First-principles data

TiNbN2 (space group R-3m)
functional: r2SCAN
shear elastic modulus: 169 GPa
Young's modulus of elasticity: 429 GPa

TaNi2Pd (space group P21/m)
functional: r2SCAN
K0: 234 GPa

Sc3Sb2Se (space group Immm)
functional: r2SCAN
K0: 74 GPa

Ga3KO5 (0 1 1) (space group P212121, orthorhombic)
functional: r2SCAN
ionization energy: 6.03 eV